Simulation summary

| Compound | Functional | E − E_fluorite [meV atom⁻¹] |
|---|---|---|
| anatase-type zirconia | PBEsol | 50.59 |